Task: estimate the RPA+ on r2SCAN's orbitals result for Cl migration by the interstitial mechanism in Si2N2O (orthorhombic, charge +1) (remark: this method missed its lab check).
Answer: migration energy Em parallel to [0 0 1] 0.85 eV

Task: estimate the DFT-r2SCAN result for Clᵢ migration in WSe₂ (space group P6₃/mmc) (bulk 2H, q = -1) (remark: r2SCAN's barrier changed by -0.29 eV from the smaller supercell to the larger, so it may not be converged in the cell's size).
Answer: migration energy in the (0 0 1) plane 1.62 eV

Task: estimate the r2SCAN on a learned potential's paths result for Oᵢ migration in Mg₂TiO₄ (space group P4₁22) (path: the easiest).
Answer: migration barrier 0.33 eV

Task: estimate the r2SCAN+U on a learned potential's paths result for Ni vacancy hopping in wolframite-type NiMoO₄ (space group P2/c) (ion charge: 2, path: the easiest).
Answer: migration barrier 1.91 eV

Q: What does DFT-r2SCAN give for Sn migration by the interstitial mechanism in BAs (space group F-43m) (zinc-blende, charge +2) (remark: r2SCAN's barrier changed by +1.13 eV from the smaller supercell to the larger, so it may not be converged in the cell's size; In r2SCAN the search met a form with two or more host atoms on other elements' sites, 2.9 eV under the path's top)?
A: The migration barrier in all three dimensions is 3.09 eV.

Q: What does DFT-HSE06 give for Cu migration by the vacancy mechanism in ZnS (space group F-43m) (zinc-blende, on Zn's site, paired with a vacancy of Zn, charge -2, unpaired electrons: 1)?
A: The migration barrier in all three dimensions is 1.34 eV and the highest saddle-point energy for solute jumps is 1.02 eV.

Q: What does DFT-r2SCAN give for Cuᵢ migration in Al₂O₃ (corundum, q = +1) (remark: this method missed its lab check)?
A: The diffusion barrier in the (0 0 1) plane is 1.88 eV.

Q: What does DFT-HSE06 give for Brᵢ migration in SiC (space group P6₃mc) (4H, q = -1)?
A: The migration energy in the (0 0 1) plane is 1.02 eV.

Task: estimate the DFT-HSE06 result for Ti migration by the interstitial mechanism in Si (space group Fd-3m) (diamond-cubic, charge +1, unpaired electrons: 3).
Answer: migration barrier in all three dimensions 1.93 eV

Task: estimate the DFT-r2SCAN result for F migration by the interstitial mechanism in Cu2O (space group Pn-3m) (cuprite, charge -1) (remark: The lowest form's or the saddle's largest moves, in the smaller cell and then in HSE06, add up to over 0.8 Å, so HSE06's value is less sure).
Answer: migration barrier in all three dimensions 0.25 eV

Task: estimate the r2SCAN on a learned potential's paths result for Mg vacancy hopping in chalcopyrite MgGeAs₂ (ion charge: 2, path: the easiest).
Answer: migration barrier 0.71 eV

Q: What does HSE06 on a learned potential's paths give for Zn migration by the interstitial mechanism in Zn4Se3S (space group P-43m) (charge: 2, path: the easiest)?
A: The migration barrier is 0.71 eV.